| Formula | Symmetry | Case | Theory | Remark | E_vac − EF [eV] | experiment |
|---|---|---|---|---|---|---|
| CoSn2 | I4/mcm | (100) surface, 9.4 Å film | HSE06 | - | 4.34 | - |
| CsRbAuP(110) surface | Ama2 | 12.2 Å film | HLE16 | - | 2.03 | - |
| A15 tungsten(311) surface | - | 5.1 Å film | PBEsol | - | 4.38 | W (bcc, Im-3m): work function = 4.5 eV (single crystal, (311) face, probe-hole field emission microscopy) |
| Co3Ge2 | R-3m | (10-11) surface, 4.2 Å film | LDA | - | 4.59 | - |
| Ag7Cu3(110) surface | P4/mmm | 4.0 Å film | HSE06 | - | 4.34 | - |
| Ta4W | I4/m | (100) surface, 3.6 Å film | PBEsol | - | 4.14 | - |
| Y4SeS2 | R-3m | (10-11) surface, 13.3 Å film | HSE06 | - | 3.43 | - |
| Hf4Se(100) surface | I-42d | 4.1 Å film | PBEsol | - | 3.24 | - |
| CuSn2(111) surface | Fm-3m | 11.1 Å film | r2SCAN+SOC | - | 4.24 | - |
| Nb2RuTe4 | C2/m | (110) surface, 3.5 Å film | r²SCAN | - | 4.74 | - |
| Co2PtNi(100) surface | I4/mmm | 5.4 Å film | HSE06 | doubtful: the cells may be in different spin or electronic states, so their differences needn't come from the stated change | 4.48 | - |
| BaCa3Pd | - | (10-10)-oriented film, about 14 Å thick (on the ordered crystal's own axes), with Sr for the outermost Ba | HSE06 | - | 2.74 | - |
| Y5AuTe4 | - | (001)-oriented film, about 9 Å thick (on the ordered crystal's own axes), with Sc for the outermost Y | HISS | doubtful: this k-mesh is coarse for a metal | 3.24 | - |
| Ti5AlPb2 | I4/mcm | (100) surface, 10.6 Å film | LDA | - | 4.41 | - |
| Zn3Al(110) surface | P4/mmm | 5.9 Å film | r²SCAN | - | 4.46 | - |
| Y3AuAl3Si2(10-10) surface | P-62m | 17.9 Å film | LDA | - | 3.07 | - |
| BaSbAs(010) surface | P2_1/m | 10.7 Å film | r2SCAN+SOC | - | 3.25 | - |
| Sr3Au2Sn2(001) surface | C2/m | 15.1 Å film | PBEsol | - | 3.32 | - |
| Ca2MgRh3 | - | (10-10)-oriented film, about 10 Å thick (on the ordered crystal's own axes), with La for the outermost Ca | PBEsol | - | 2.87 | - |
| Ti5WRu4(110) surface | P4/mmm | 8.6 Å film | PBEsol | - | 4.66 | - |
| W2Pt4Ni3 | C2/m | (100) surface, 8.1 Å film | PBEsol | - | 4.39 | - |
| BaSr(10-10) surface | P-3m1 | 7.4 Å film | LDA | - | 2.52 | - |
| MnNi3(100) surface | I4/mmm | 5.3 Å film | HSE06 | doubtful | 4.21 | - |
| PdAl3(100) surface | Pnma | 10.1 Å film | PBEsol | doubtful: the cells may differ in a second way, such as a distortion that only some of them made, so their differences needn't come from the stated change | 4.48 | - |